Computed values

We ran scalar-relativistic r²SCAN on the Os–Tl pair (neutral atoms, isolated) (lowest-lying state found, rV(r)/(Z_1Z_2) in atomic units) (remark: not checked against measurements; lacks spin-orbit coupling, which matters here) and found that its Coulomb screening factor for atoms 2 Å apart is 6.25e-05, its Coulomb screening factor for atoms 2.2 Å apart is -1.47e-05 and its Coulomb screening factor for atoms 2.4 Å apart is -5.39e-05.